4H-SiC, complex formed by Si-site Ti and Si-site Ga, 4H polytype, charge 0, spin 1/2, on the hexagonal site of Si and the quasi-cubic site of Si, about Cs symmetry, nucleus: Si with 4 C at 1.88 to 1.90 Å, 1.88 Å from the atom with the most spin, mean of 2 alike | HSE06 (remark: probably depends on the cell's size; rough, as it's sensitive to the k-mesh; the isotropic part lacks core polarization) | weakest principal silicon-29 hyperfine coupling: 15.1 MHz | ²⁹Si hyperfine parameter A_2 (principal values ordered by magnitude): 23.8 MHz | ²⁹Si HF tensor principal value A_ii (largest in magnitude): 24.7 MHz